Simulation summary

Within HISS, orthorhombic AlMoTi2N2 (space group Imm2) is found to have a density of electronic states g(E) within roughly 0.2 eV on either side of the Fermi level of 0.350 states/eV per atom. Within HSE06, triclinic Ba3As2P4N8O6 (space group P-1) (+2.4% uniaxial strain along [001]) is found to have a volume per atom of 13.9 A^3/atom.